Calculated properties

anatase TiO2 with 4 Ta for Ti and 1 Ti vacancy in 16 formula units, lowest arrangement found, stress-free, space group P-4m2, the ideal anatase cell's axes a ≤ b by PBEsol on r²SCAN+rVV10 geometries (remark: not checked against measurements) → mean Born effective charge of O along a -3.13 e, mean Born effective charge of O along b -3.13 e, mean Born effective charge of O along c -2.72 e
a-In–Ga–Zn–O with cation ratio In:Ga:Zn = 3:1:1, O atom (bonded to 2 In and 1 Zn; 2.70 Å from the defect) at an O vacancy (charge +2; the missing O was bonded to 2 In and 2 Zn; nearest metals In at 2.2 Å, In at 2.3 Å, Zn at 2.4 Å, Zn at 2.8 Å and Zn at 3.0 Å) by HSE06 on r²SCAN geometries (remark: such values missed their lab check; a learned potential made the glass) → quadrupole coupling C_Q of ¹⁷O -3.36 MHz
Si-doped o-HfO₂ (Pca2₁) at 6.25% of the cation sites, with the dopants layered in successive adjacent cation planes perpendicular to b, zero stress, Hf₃₀Si₂O₆₄ supercell, single domain, axis 1 ∥ long axis, axis 3 ∥ P (fluorite reference) by r²SCAN (remark: not checked against measurements; the polar phase is strongly distorted; linear only in small strains) → piezoelectric constant d33,f of a clamped film (along c) -3.02 pm/V
SiC (carborundum) (No. 186), Ga_Si at the (4,4) quadruple Shockley stacking fault (4SSF) on (0001), 4H host, Zhdanov sequence running toward the Si-terminated surface, -1 charge state, energy zero at its bulk hexagonal site on the polar SF's lower-energy side by HSE06 on r²SCAN geometries (VASP) (remark: not checked against measurements; uncertain by about 0.01 eV from the potential step across the fault) → site energy (0.9 Å from the fault's middle towards the anion face, in hexagonal stacking) 0.129 eV, site energy (1.6 Å from the fault's middle towards the cation face, in cubic stacking) 0.189 eV